Calculated properties

Calculations on the reaction Zn(C2H5)2* → Zn(C2H5)* + C2H5* on Ru(0001) precovered with 3.1 Me-amd per nm² (1.59 nm² cell, Me-amd: N,N'-dimethylacetamidinate) with harmonic transition-state theory on rev-vdW-DF2 (remark: this method missed its lab check on clean surfaces' barriers; any barrier to entering the layer is left out; may be too fast, as any rise to the separated fragments isn't counted) yield a log10 of the reaction probability per collision from the gas (300 °C, if the layer doesn't block it) of -0.9. With harmonic transition-state theory on rev-vdW-DF2, we obtain for RhF6* → RhF5* + F* on Rh(111) precovered with 6.0 NH/nm² (supercell area of 1.01 nm²) (remark: this method missed its lab check on clean surfaces' barriers; the layer rearranges into a higher form than its reference, and a lower one may exist; any barrier to entering the layer is left out; may be too fast, as any rise to the separated fragments isn't counted) a log10 of the reaction probability per collision from the gas (300 °C, if the layer doesn't block it) of 0.0. Calculations on CH3CH(CH3)OH* → CH3C(CH3)OH* + H* on Mo(110) precovered with 3.6 PF3/nm² (supercell area of 1.12 nm²) with harmonic transition-state theory on rev-vdW-DF2 (remark: this method missed its lab check on clean surfaces' barriers; any barrier to entering the layer is left out; may be too fast, as any rise to the separated fragments isn't counted) yield a log10 of the reaction probability per collision from the gas (300 °C, if the layer doesn't block it) of -0.8.